According to MACE-MPA-0 (machine-learned potential), Hf2SnSiO8 (space group Imm2) has a lowest optical phonon at the zone centre (negative if imaginary) of 78.95 cm⁻¹.